cubic ordered Ga$_{0.25}$Al$_{0.75}$N in P$\bar{4}$3m, under biaxial strain of -0.75% in the (111) plane
functional: DFT-PBEsol
cell volume per atom: 10.6 A^3/atom